Calculated properties

PBE0-D3(BJ)/SMD//B3LYP-D4 run on OH⁻-mediated Ge–Si bond scission in the SiGe model cluster GeH(SiH3)F-SiH3 in water, plus 3 explicit H2O, etchant conc. 1 M, proceeding associatively (remark: this method missed its lab check; rough, as its top isn't a saddle; a lower path may exist; ωB97M-V's barriers for Ge and SiGe are far above those from measured etch rates) finished: activation free energy at 25 °C (largest rise from the reactants or any earlier minimum) = 158.4 kJ/mol, log10 of the Eyring rate constant per bond (s⁻¹) at 25 °C and 1 M etchant = -15.0
DLPNO-CCSD(T)/CBS//B3LYP-D4 plus ωB97M-V/SMD solvation run on the aqueous cleavage of the Si-N bond of Si(NHSiH3)2(OH)-NHSiH3 (a cluster model of silicon nitride) by HF, 3 further explicit waters, etchant at 1 mol/L, associative path (remark: this method missed its lab check; ωB97M-V's Si-N barriers are far below those from measured etch rates) finished: activation free energy at 25 °C (largest rise from the reactants or any earlier minimum) = 52.6 kJ/mol, log10 of the Eyring rate constant per bond (s⁻¹) at 25 °C and 1 M etchant = 3.6
r2SCAN-D4/SMD//B3LYP-D4 run on aqueous cleavage of the Si-F bond of Si(OSiH3)3-F (a cluster model of fluorinated SiO2) by acid hydrolysis with H3O⁺, plus 3 explicit H2O, etchant conc. 1 M, proceeding associatively (remark: this method missed its lab check; probably too high, as the hydronium must stay beside the bond) finished: activation free energy at 25 °C (largest rise from the reactants or any earlier minimum) = 103.1 kJ/mol, log10 of the Eyring rate constant per bond (s⁻¹) at 25 °C and 1 M etchant = -5.3
ωB97M-V/SMD//B3LYP-D4 run on aqueous Si-N acid hydrolysis of Si(NHSiH3)F2-NHSiH3 (SiN cluster model) with H3O⁺, with 3 extra explicit water molecules and 1 M etchant, via an associative route other than the lowest route identified (remark: this method missed its lab check; ωB97M-V's Si-N barriers are far below those from measured etch rates) finished: activation free energy at 25 °C (largest rise from the reactants or any earlier minimum) = 59.0 kJ/mol
LC-ωPBE-D3(BJ)/SMD//B3LYP-D4 run on Ga–Sb bond cleavage in Ga(OH)2(H2O)-SbH2 (a cluster model of GaSb) by HCl in aqueous solution, extra explicit H2O: 3, etchant: 1 mol/L, preassociated, pathway: metal binds incoming ligand first (remark: this method missed its lab check; the metal has fewer neighbors than in many solids, so may react far more easily than its film; the metal may hold too few waters; ωB97M-V's barriers on metals are below measured ones) finished: activation free energy at 25 °C (largest rise from the reactants or any earlier minimum) = 85.4 kJ/mol, log10(k_Eyring/s⁻¹) per bond at 25 °C with 1 mol/L pre-associated etchant = -2.2
DLPNO-CCSD(T)/CBS//B3LYP-D4 plus ωB97M-V/SMD solvation run on Si-Si bond cleavage in SiF3-SiH3 (a cluster model of silicon) by OH⁻ in aqueous solution, with 3 extra explicit water molecules and 1 M etchant, via an associative route other than the lowest route identified (remark: this method missed its lab check; rough, as a constrained structure stands in for a saddle) finished: activation free energy at 25 °C (largest rise from the reactants or any earlier minimum) = 75.0 kJ/mol
PBE0-D3(BJ)/SMD//B3LYP-D4 run on aqueous cleavage of the Si-Cl bond of Si(SiH3)3-Cl (a cluster model of silicon after a halogen's etch) by water (helped by NH4⁺), direct mechanism with no adduct intermediate, 3 additional explicit waters, etchant concentration 1 mol/L (remark: this method missed its lab check) finished: activation free energy at 25 °C (largest rise from the reactants or any earlier minimum) = 46.1 kJ/mol, log10 of the Eyring rate constant per bond (s⁻¹) at 25 °C and 1 M etchant = 4.7
r2SCAN-D4/SMD//B3LYP-D4 run on reaction Si(SiH3)F2-SiH3 + HF (Si-Si cleavage, aqueous, Si cluster model), no further explicit waters, etchant at 1 mol/L, direct path with no adduct (remark: this method missed its lab check) finished: activation free energy at 25 °C (largest rise from the reactants or any earlier minimum) = 144.2 kJ/mol, log10 of the Eyring rate constant per bond (s⁻¹) at 25 °C and 1 M etchant = -12.5
PBE0-D3(BJ)/SMD//B3LYP-D4 run on Si–C bond cleavage in the SiC or SiCO cluster model Si(CH2SiH3)(OH)2-CH2SiH3 by F⁻ in aqueous solution, plus 3 explicit H2O, etchant conc. 1 M, proceeding associatively (remark: this method missed its lab check) finished: activation free energy at 25 °C (largest rise from the reactants or any earlier minimum) = 143.3 kJ/mol, log10 of the Eyring rate constant per bond (s⁻¹) at 25 °C and 1 M etchant = -12.3
LC-ωPBE-D3(BJ)/SMD//B3LYP-D4 run on Ge–Ge bond scission by HF2⁻ in water for the germanium model cluster Ge(OH)3–GeH3, plus 3 explicit H2O, etchant conc. 1 M, proceeding associatively (remark: this method missed its lab check; ωB97M-V's barriers for Ge and SiGe are far above those from measured etch rates) finished: activation free energy at 25 °C (largest rise from the reactants or any earlier minimum) = 156.8 kJ/mol, log10 of the Eyring rate constant per bond (s⁻¹) at 25 °C and 1 M etchant = -14.7
PBE0-D3(BJ)/SMD//B3LYP-D4 run on the aqueous cleavage of the Si-N bond of Si(OSiH3)2(NH2)-NHSiH3 (a cluster model of silicon oxynitride) by HF2⁻, 3 further explicit waters, etchant at 1 mol/L, associative path (remark: this method missed its lab check; probably overstates the barrier, as another protonated group would leave first; ωB97M-V's Si-N barriers are far below those from measured etch rates) finished: activation free energy at 25 °C (largest rise from the reactants or any earlier minimum) = 46.6 kJ/mol, log10 of the Eyring rate constant per bond (s⁻¹) at 25 °C and 1 M etchant = 4.6
PBE0-D3(BJ)/SMD//B3LYP-D4 run on the aqueous cleavage of the Si-O bond of Si(CH3)2(OH)-OSi(OH)3 (a cluster model of a low-k organosilicate) by H3PO4, 3 further explicit waters, etchant at 1 mol/L, direct path with no adduct (remark: this method missed its lab check) finished: activation free energy at 25 °C (largest rise from the reactants or any earlier minimum) = 97.2 kJ/mol, log10 of the Eyring rate constant per bond (s⁻¹) at 25 °C and 1 M etchant = -4.2
ωB97M-V/SMD//B3LYP-D4 run on wet-etch reaction in which liquid water breaks the Si-Si bond of silicon modeled as a SiH(SiH3)2-SiH3 cluster, 3 additional explicit water molecules, pure water, direct pathway without an adduct, not the lowest path found (remark: this method missed its lab check) finished: activation free energy at 25 °C (largest rise from the reactants or any earlier minimum) = 141.4 kJ/mol
PBE0-D3(BJ)/SMD//B3LYP-D4 run on the aqueous cleavage of the Si-O bond of Si(OH)3-OSi(OH)3 (a cluster model of SiO2) by H2SO4, 3 further explicit waters, etchant at 1 mol/L, its parts already together, associative path (remark: this method missed its lab check) finished: activation free energy at 25 °C (largest rise from the reactants or any earlier minimum) = 61.6 kJ/mol, log10(k_Eyring/s⁻¹) per bond at 25 °C with 1 mol/L pre-associated etchant = 2.0
DLPNO-CCSD(T)/CBS//B3LYP-D4 plus ωB97M-V/SMD solvation run on water-induced Si–O bond scission in aqueous Si(OSiH3)2(OH)-OSiH3 (a molecular model of SiO2), in neat water with 3 additional explicit waters, associative route (remark: this method missed its lab check) finished: activation free energy at 25 °C (largest rise from the reactants or any earlier minimum) = 94.1 kJ/mol, log10 of the Eyring rate constant per bond (s⁻¹) in pure water at 25 °C = -3.7
ωB97M-V/SMD//B3LYP-D4 run on the aqueous cleavage of the Si-Ge bond of Si(OSiH3)2(GeH3)-GeH3 (a cluster model of SiGe under its native oxide) by F⁻, 3 further explicit waters, etchant at 1 mol/L, an alternative to the lowest path found, associative path (remark: this method missed its lab check; ωB97M-V's barriers for Ge and SiGe are far above those from measured etch rates) finished: activation free energy at 25 °C (largest rise from the reactants or any earlier minimum) = 52.8 kJ/mol
r2SCAN-D4/SMD//B3LYP-D4 run on aqueous cleavage of the Ge-S bond of Ge(OH)3-SGeH3 (a cluster model of sulfur-passivated germanium) by OH⁻, plus 3 explicit H2O, etchant conc. 1 M, proceeding associatively (remark: this method missed its lab check) finished: activation free energy at 25 °C (largest rise from the reactants or any earlier minimum) = 43.7 kJ/mol, log10 of the Eyring rate constant per bond (s⁻¹) at 25 °C and 1 M etchant = 5.1
ωB97M-V/C-PCM//B3LYP-D4 run on aqueous-phase H3O⁺-promoted hydrolysis of the Si–O linkage in a SiF3-OSi(NH2)3 cluster representing silicon oxynitride, with 3 extra explicit water molecules and 1 M etchant, via an associative route other than the lowest route identified (remark: this method missed its lab check; rough, as a constrained structure stands in for a saddle) finished: activation free energy at 25 °C (largest rise from the reactants or any earlier minimum) = 33.0 kJ/mol
PBE0-D3(BJ)/SMD//B3LYP-D4 run on aqueous oxidation of the Si-Si bond of Si(OH)F-Si on an edge of a ten-atom cage cut from silicon and capped with H, as on a (100) face (a cluster model of silicon) by peracetic acid, 3 additional explicit water molecules, 1 M etchant, stepwise oxidation (remark: this method missed its lab check) finished: activation free energy at 25 °C (largest rise from the reactants or any earlier minimum) = 62.0 kJ/mol, log10 of the Eyring rate constant per bond (s⁻¹) at 25 °C and 1 M etchant = 1.9
ωB97M-V/C-PCM//B3LYP-D4 run on the aqueous cleavage of the Si-Si bond of SiH(SiH3)2-SiH3 (a cluster model of silicon) by F⁻ with NH4⁺, 3 further explicit waters, etchant at 1 mol/L, its parts already together, associative path (remark: this method missed its lab check) finished: activation free energy at 25 °C (largest rise from the reactants or any earlier minimum) = 119.5 kJ/mol, log10(k_Eyring/s⁻¹) per bond at 25 °C with 1 mol/L pre-associated etchant = -8.1
LC-ωPBE-D3(BJ)/SMD//B3LYP-D4 run on the aqueous cleavage of the Si-O bond of Si(OSiH3)(OH)2-OSiH3 (a cluster model of SiO2) by water, 3 further explicit waters, in pure water, associative path (remark: this method missed its lab check) finished: activation free energy at 25 °C (largest rise from the reactants or any earlier minimum) = 89.9 kJ/mol, log10 of the Eyring rate constant per bond (s⁻¹) in pure water at 25 °C = -2.9
LC-ωPBE-D3(BJ)/SMD//B3LYP-D4 run on the aqueous cleavage of the Si-C bond of SiF-CH2 at a corner of the cage Si4(CH2)6, whose other corners bear H (a cluster model of SiC) by acid hydrolysis with H3O⁺, 3 further explicit waters, etchant at 1 mol/L, an alternative to the lowest path found, direct path with no adduct (remark: this method missed its lab check; rough, as a constrained structure stands in for a saddle; probably too high, as the hydronium must stay beside the bond) finished: activation free energy at 25 °C (largest rise from the reactants or any earlier minimum) = 202.0 kJ/mol
ωB97M-V/C-PCM//B3LYP-D4 run on splitting of the silicon–nitrogen bond of Si(OH)2-NH in the Si(OH)2NH(SiH2NH)3 ring, a molecular model of silicon nitride, on reaction with OH⁻ in water, plus 3 explicit H2O, etchant conc. 1 M, proceeding associatively (remark: this method missed its lab check; ωB97M-V's Si-N barriers are far below those from measured etch rates) finished: activation free energy at 25 °C (largest rise from the reactants or any earlier minimum) = 67.3 kJ/mol, log10 of the Eyring rate constant per bond (s⁻¹) at 25 °C and 1 M etchant = 1.0
ωB97M-V/C-PCM//B3LYP-D4 run on aqueous cleavage of the Si-N bond of Si(NH2)2F-NHSiH3 (a cluster model of silicon nitride) by acetic acid, plus 3 explicit H2O, etchant conc. 1 M, proceeding associatively (remark: this method missed its lab check; probably overstates the barrier, as another protonated group would leave first; ωB97M-V's Si-N barriers are far below those from measured etch rates) finished: activation free energy at 25 °C (largest rise from the reactants or any earlier minimum) = 44.4 kJ/mol, log10 of the Eyring rate constant per bond (s⁻¹) at 25 °C and 1 M etchant = 5.0
DLPNO-CCSD(T)/CBS//B3LYP-D4 plus ωB97M-V/SMD solvation run on the aqueous cleavage of the Ge-Si bond of GeF3-SiH3 (a cluster model of SiGe) by F⁻, 3 further explicit waters, etchant at 1 mol/L, an alternative to the lowest path found, associative path (remark: this method missed its lab check; rough, as a constrained structure stands in for a saddle; ωB97M-V's barriers for Ge and SiGe are far above those from measured etch rates) finished: activation free energy at 25 °C (largest rise from the reactants or any earlier minimum) = 183.5 kJ/mol
PBE0-D3(BJ)/SMD//B3LYP-D4 run on wet-etch reaction in which liquid water breaks the Si-Si bond of silicon modeled as a Si(SiH3)2(OH)-SiH3 cluster, extra explicit H2O: 4, medium: pure water, path: associative, not the lowest found (remark: this method missed its lab check) finished: activation free energy at 25 °C (largest rise from the reactants or any earlier minimum) = 103.5 kJ/mol
ωB97M-V/SMD//B3LYP-D4 run on aqueous-phase Si–O bond scission in the SiO2 model cluster SiF3-OSiH3 by H2O with the assistance of H2PO4⁻, plus 3 explicit H2O, etchant conc. 1 M, proceeding associatively (remark: this method missed its lab check) finished: ΔG‡ at 25 °C (maximum rise in G from the reactants or any prior on- or off-path minimum) = 50.7 kJ/mol, log10 of the Eyring rate constant per bond (s⁻¹) at 25 °C and 1 M etchant = 3.9, per-bond log_10(k_TST/L mol⁻¹ s⁻¹) at 25 °C in the dilute limit = 7.1
r2SCAN-D4/SMD//B3LYP-D4 run on the aqueous cleavage of the Ge-Si bond of Ge(OSiH3)(SiH3)2-SiH3 (a cluster model of SiGe under its native oxide) by F⁻, 3 further explicit waters, etchant at 1 mol/L, associative path (remark: this method missed its lab check; ωB97M-V's barriers for Ge and SiGe are far above those from measured etch rates) finished: activation free energy at 25 °C (largest rise from the reactants or any earlier minimum) = 144.3 kJ/mol, log10 of the Eyring rate constant per bond (s⁻¹) at 25 °C and 1 M etchant = -12.5
ωB97M-V/SMD//B3LYP-D4 run on the aqueous cleavage of the Si-N bond of SiF2-NH in the ring SiF2NH(SiH2NH)2 (a cluster model of silicon nitride) by F⁻, 3 further explicit waters, etchant at 1 mol/L, associative path (remark: this method missed its lab check; ωB97M-V's Si-N barriers are far below those from measured etch rates) finished: activation free energy at 25 °C (largest rise from the reactants or any earlier minimum) = 71.8 kJ/mol, log10 of the Eyring rate constant per bond (s⁻¹) at 25 °C and 1 M etchant = 0.2, per-bond log_10(k_TST/L mol⁻¹ s⁻¹) at 25 °C in the dilute limit = 0.2
DLPNO-CCSD(T)/CBS//B3LYP-D4 plus ωB97M-V/SMD solvation run on W–O bond cleavage in WO2(OH)-OWO2OH (a cluster model of WO3) by HF in aqueous solution, extra explicit H2O: 3, etchant: 1 mol/L, path: alternative to lowest found, mechanism: metal binds incoming group first (remark: this method missed its lab check; the metal has fewer neighbors than in many solids, so may react far more easily than its film; the metal may hold too few waters; ωB97M-V's barriers on metals are below measured ones; forms with a further bridge, which can be much lower, were left out) finished: activation free energy at 25 °C (largest rise from the reactants or any earlier minimum) = 60.2 kJ/mol
ωB97M-V/SMD//B3LYP-D4 run on wet chemical oxidation of the Ge-Si bond in SiGe (cluster model Ge(SiH3)(OH)2-SiH3) by aqueous H2O2, +2 explicit H₂O, c(etchant) = 1 mol/L, stepwise oxidation, alternative to the most favorable path found (remark: this method missed its lab check; ωB97M-V's barriers for Ge and SiGe are far above those from measured etch rates) finished: activation free energy at 25 °C (largest rise from the reactants or any earlier minimum) = 86.2 kJ/mol
DLPNO-CCSD(T)/CBS//B3LYP-D4 plus ωB97M-V/SMD solvation run on wet-etch reaction in which liquid water breaks the Si-Si bond of silicon modeled as a Si(OH)3-SiH3 cluster, in neat water with 4 additional explicit waters, associative route (remark: this method missed its lab check) finished: activation free energy at 25 °C (largest rise from the reactants or any earlier minimum) = 106.3 kJ/mol, log10 of the Eyring rate constant per bond (s⁻¹) in pure water at 25 °C = -5.8